formula, case, method, remark, energy relative to the polar orthorhombic Pca2_1 film [meV per formula unit]
scandium-doped tetragonal ZrO2 (space group P42/nmc) with Sc on 12.5% of its cation sites and compensating vacancies on 3.12% of its O sites, "lattice-matched to the polar phase's (111) plane under 0% biaxial strain, own minimum-energy orientation, cation disorder from a single Zr28Sc4O62 SQS", r²SCAN+rVV10, this method missed its lab check; the polar phase is strongly distorted, -10.9